First-principles data

We ran DFT (PBEsol) on NbAu₈ (space group I4/mmm, no. 139) and found that its N(E) within ~0.4 eV of E_F is 0.671 states/eV per atom.
We ran DFT-LDA on the neutral point defect V_Ga (10-fold site) in CuGa₅ (space group I4/mcm, no. 140) (24-atom simulation cell) (remark: doubtful) and found that its N(E) within ~0.4 eV of E_F is 0.273 states/eV per atom.
When the neutral point defect V_Ge in HfGe (space group Fm3̄m, no. 225) (32-atom simulation cell) is calculated with DFT (PBEsol), the N(E) within ~0.4 eV of E_F is 0.310 states/eV per atom.
When VNi14Ge (space group P4/mmm) is calculated with DFT (PBEsol), the N(E) within ~0.4 eV of E_F is 1.419 states/eV per atom, the spin polarisation near the Fermi level is -29.62 % and the maximum site-projected spin moment is 0.549 Bohr magnetons.
We ran r²SCAN+SOC on Sr substituting for Ca in Ca2PtNi3 (space group R-3m) (1 in 8) and found that its N(E) within ~0.4 eV of E_F is 0.736 states/eV per atom.
We ran hybrid DFT (HSE06) on Co₁₁Pd₃ (space group P3m1, no. 156) and found that its N(E) within ~0.4 eV of E_F is 0.278 states/eV per atom, its spin polarisation near the Fermi level is -21.02 % and its maximum site-projected spin moment is 2.344 Bohr magnetons.
When Zr8N8TeSe3 (space group Imm2) is calculated with DFT (PBEsol), the N(E) within ~0.4 eV of E_F is 0.048 states/eV per atom and the mixing enthalpy with respect to P63/mmc Zr₂N₂Se and P63/mmc Zr₂N₂Te is 9.444 meV/atom.
We ran r²SCAN+SOC on a neutral Cu-on-Ca antisite in Ca2Cu3NiAs4 (space group P-4m2) (30-atom cell) and found that its N(E) within ~0.4 eV of E_F is 0.394 states/eV per atom.
We ran hybrid DFT (HSE06) on the point defect Ag_In in HfPd₂In (space group P4/mmm, no. 123) ((001) biaxial strain ε_∥ = +1.6% (ordered-cell indexing), 25% Ag) and found that its N(E) within ~0.4 eV of E_F is 0.413 states/eV per atom.
When Ni substituting for Fe (next to 4 Fe and 4 Ge) in Fe3Ge (space group Fm-3m) (1 in 24) is calculated with DFT (r2SCAN), the N(E) within ~0.4 eV of E_F is 0.702 states/eV per atom, the spin polarisation near the Fermi level is -46.25 %, the net μ_spin per cell is 56.26 Bohr magnetons and the maximum site-projected spin moment is 2.765 Bohr magnetons.
When the neutral point defect v_S (site 4 of 4) in TaWV₂S₈ (space group P6̄m2, no. 187) (36-atom simulation cell) is calculated with HSE06+D3(BJ), the N(E) within ~0.4 eV of E_F is 0.193 states/eV per atom, the spin polarisation near the Fermi level is 16.14 %, the net μ_spin per cell is 6.117 Bohr magnetons and the maximum site-projected spin moment is 1.173 Bohr magnetons.
We ran DFT (r2SCAN) on the point defect S_Se (site 3 of 6) in Hf₂Se₃ (space group Cc, no. 9) (1/24 substitution) and found that its N(E) within ~0.4 eV of E_F is 0.418 states/eV per atom.
We ran DFT (r2SCAN) on the neutral point defect V_O in Cs₃OsO₄ (space group I4/mmm, no. 139) (32-atom simulation cell) and found that its N(E) within ~0.4 eV of E_F is 0.218 states/eV per atom, its spin polarisation near the Fermi level is 86.75 %, its net μ_spin per cell is 6 Bohr magnetons and its maximum site-projected spin moment is 0.829 Bohr magnetons.
We ran SG4 on Ba₃TaNbTiO₉ (space group P3m1, no. 156) and found that its N(E) within ~0.4 eV of E_F is 0.233 states/eV per atom and its mixing enthalpy with respect to P3̄m1 Ba₃Ta₂TiO₉ and P3̄m1 Ba₃Nb₂TiO₉ is -2.425 meV/atom.
We ran DFT (PBEsol) on Au substituting for Cu (site 4 of 4) in Ag2Cu2Al (space group P3m1) (6.25% Au) and found that its N(E) within ~0.4 eV of E_F is 0.275 states/eV per atom.
When a neutral Ti-on-Ta antisite in TiTa2Mo5 (space group I4/mmm) (32-atom cell) is calculated with hybrid DFT (HSE06), the N(E) within ~0.4 eV of E_F is 0.764 states/eV per atom.
When a neutral As interstitial in PtPbAsO6 (space group P312) (27-atom cell) is calculated with DFT (PBEsol), the N(E) within ~0.4 eV of E_F is 0.011 states/eV per atom.
We ran hybrid DFT (HSE06) on the neutral point defect V_Ge (next to 5 Ge, 4 Nb and 1 Ti) in TiNb₂Ge₆ (space group C222, no. 21) (36-atom simulation cell) and found that its N(E) within ~0.4 eV of E_F is 0.303 states/eV per atom.
We ran r²SCAN+rVV10 on the neutral point defect V_Mn (site 2 of 2) in Mn (manganese metal) (space group P6₃/mmc, no. 194) (36-atom simulation cell) and found that its N(E) within ~0.4 eV of E_F is 1.286 states/eV per atom.
We ran DFT-LDA on Sr₂Ni₃ (space group Cmce, no. 64) and found that its N(E) within ~0.4 eV of E_F is 0.757 states/eV per atom.
We ran DFT (r2SCAN) on Hf2CuSi4 (space group Cmcm) and found that its N(E) within ~0.4 eV of E_F is 0.240 states/eV per atom.
We ran HSE06+D3(BJ) on the point defect Ta_Nb (6-fold site) in Nb₂W₂S₇Te (space group Cm, no. 8) (1/8 substitution) (remark: doubtful: the cell isn't fully relaxed) and found that its N(E) within ~0.4 eV of E_F is 0.345 states/eV per atom.
When Zr2Fe3Si (space group P63/mmc) is calculated with DFT (PBEsol), the N(E) within ~0.4 eV of E_F is 0.700 states/eV per atom, the spin polarisation near the Fermi level is -13.34 % and the maximum site-projected spin moment is 1.546 Bohr magnetons.
When the neutral point defect Rh_Mg in CaMg₂Rh (space group Cmcm, no. 63) (32-atom simulation cell) is calculated with DFT (PBEsol), the N(E) within ~0.4 eV of E_F is 0.553 states/eV per atom.
We ran DFT (PBEsol) on the neutral point defect Ga_Cu in Y₂Pd₄CuGa₃ (space group P4̄m2, no. 115) (40-atom simulation cell) and found that its N(E) within ~0.4 eV of E_F is 0.534 states/eV per atom.
When the neutral point defect V_Fe in HfRu₂FeC (space group P4/mmm, no. 123) (30-atom simulation cell) is calculated with DFT (PBEsol), the N(E) within ~0.4 eV of E_F is 0.576 states/eV per atom, the spin polarisation near the Fermi level is -6.13 %, the net μ_spin per cell is 1.011 Bohr magnetons and the maximum site-projected spin moment is 0.624 Bohr magnetons.
We ran vdW-DF3-opt2 on the point defect Sr_Y in CaYIr₄ (space group F4̄3m, no. 216) (1/4 substitution) and found that its N(E) within ~0.4 eV of E_F is 0.792 states/eV per atom.
When Zr₂Ti₄NbN₇ (space group R3̄m, no. 166) is calculated with r²SCAN+D3(BJ)-ATM, the N(E) within ~0.4 eV of E_F is 0.391 states/eV per atom.
We ran MS-PBEl on Ti₂IrRh₉ (space group P4/mmm, no. 123) and found that its N(E) within ~0.4 eV of E_F is 0.825 states/eV per atom.
When the neutral point defect V_Ca (13-fold site) in Ca₃Mg₂Ag (space group P4/mmm, no. 123) (24-atom simulation cell) is calculated with DFT (r2SCAN), the N(E) within ~0.4 eV of E_F is 0.710 states/eV per atom.
When CrRh₃ (space group Pm3̄m, no. 221) is calculated with DFT (PBEsol), the N(E) within ~0.4 eV of E_F is 0.989 states/eV per atom, the spin polarisation near the Fermi level is 34.55 % and the maximum site-projected spin moment is 1.678 Bohr magnetons.
When BaPtIrGe₂ (space group I4̄m2, no. 119) is calculated with hybrid DFT (HSE06), the N(E) within ~0.4 eV of E_F is 0.328 states/eV per atom.